- Al2 Eu1 [Fd-3m, #227]: r²SCAN+U average europium spin moment with its induced spin polarisation included 7.24 Bohr magnetons
- B2 Fe1 Ni1 O6 [R-3, #148]: r²SCAN average nickel spin moment with its induced spin polarisation included 1.51 Bohr magnetons, average iron spin moment with its induced spin polarisation included 4.47 Bohr magnetons
- Cr1 F5 Rb2 [Pnma, #62]: r²SCAN+U average chromium spin moment with its induced spin polarisation included 3 Bohr magnetons
- Ni1 O4 Pt1 Tl1 [Imma, #74]: r²SCAN average nickel spin moment with its induced spin polarisation included 1.44 Bohr magnetons
- Cu2 Li2 O6 Te1 [C2/m, #12]: r²SCAN+U average copper spin moment with its induced spin polarisation included 1 Bohr magnetons
- Cl2 Cu1 F1 Rb1 [I4/mcm, #140]: r²SCAN+U average copper spin moment with its induced spin polarisation included 1 Bohr magnetons
- Ca1 O5 V2 [Pmmn, #59]: r²SCAN+U average vanadium spin moment with its induced spin polarisation included 1 Bohr magnetons
- Cr1 P1 S3 Te1 [C2/m, #12]: r²SCAN+rVV10 average chromium spin moment with its induced spin polarisation included 3 Bohr magnetons
- Ca3Cu2O4Cl2 [I4/mmm]: r²SCAN average copper spin moment with its induced spin polarisation included 0.59 Bohr magnetons
- Ca1 O3 V1 [P-1, #2]: r²SCAN+U average vanadium spin moment with its induced spin polarisation included 1 Bohr magnetons
- RbK2GdV2O8 [P-3m1]: r²SCAN average gadolinium spin moment with its induced spin polarisation included 7 Bohr magnetons
- In1 Ir1 O6 Pd1 [P-31c, #163]: r²SCAN average iridium spin moment with its induced spin polarisation included 1.95 Bohr magnetons
- Mn(BH4)2 [I41/acd]: r²SCAN average manganese spin moment with its induced spin polarisation included 4.95 Bohr magnetons
- O4 Ti1 V1 [C2/m, #12]: r²SCAN+U average vanadium spin moment with its induced spin polarisation included 1 Bohr magnetons
- B1 Co1 N1 Sc1 [P4/nmm, #129]: r²SCAN average cobalt spin moment with its induced spin polarisation included 0.10 Bohr magnetons
- Ba2 Cr2 La1 O8 Ta1 [P4/mmm, #123]: r²SCAN average chromium spin moment with its induced spin polarisation included 3.52 Bohr magnetons
- Co2 O7 P2 [P-1, #2]: r²SCAN+U average cobalt spin moment with its induced spin polarisation included 3 Bohr magnetons
- Ge2 Mn1 Zr6 [P-62m, #189]: r²SCAN average manganese spin moment with its induced spin polarisation included 2.28 Bohr magnetons
- Mn1 Mo1 N4 Sr2 [Pmmn, #59]: r²SCAN average manganese spin moment with its induced spin polarisation included 4.87 Bohr magnetons
- Eu1 Ge3 Ni1 [I4mm, #107]: r²SCAN+U average europium spin moment with its induced spin polarisation included 6.97 Bohr magnetons
- Br3 Eu1 In1 [Cmcm, #63]: r²SCAN+U average europium spin moment with its induced spin polarisation included 6.97 Bohr magnetons
- AgS2O6F2 [P-1]: r²SCAN+rVV10 average silver spin moment with its induced spin polarisation included 1 Bohr magnetons
- Ag2 F6 Ni1 Zn1 [P-1, #2]: r²SCAN+U average nickel spin moment with its induced spin polarisation included 2 Bohr magnetons
- NaNiRhCl6 [P-31c]: r²SCAN+U average nickel spin moment with its induced spin polarisation included 2 Bohr magnetons
- CsV4Se8O24Cl [I4]: r²SCAN+U average vanadium spin moment with its induced spin polarisation included 1 Bohr magnetons
- C12H8MnN2Se3Sn [P-1, #2]: r²SCAN average manganese spin moment with its induced spin polarisation included 4.96 Bohr magnetons
- Eu1 Mg2 Sb2 [P-3m1, #164]: r²SCAN+U average europium spin moment with its induced spin polarisation included 6.98 Bohr magnetons
- hexagonal DyMnO3 [P6_3cm, #185]: r²SCAN+U average manganese spin moment with its induced spin polarisation included 4 Bohr magnetons
- Br2 Co1 [P-3m1, #164]: r²SCAN+U+rVV10 average cobalt spin moment with its induced spin polarisation included 3 Bohr magnetons
- Fe1 Mn3 Mo2 [P6_3/mmc, #194]: r²SCAN average manganese spin moment with its induced spin polarisation included 2.22 Bohr magnetons, average iron spin moment with its induced spin polarisation included 1.71 Bohr magnetons
- Cu1 Fe1 La2 Mg4 [Amm2, #38]: r²SCAN average iron spin moment with its induced spin polarisation included 1.93 Bohr magnetons
- Au1 Ba1 F6 [P-1, #2]: r²SCAN average gold spin moment with its induced spin polarisation included 1 Bohr magnetons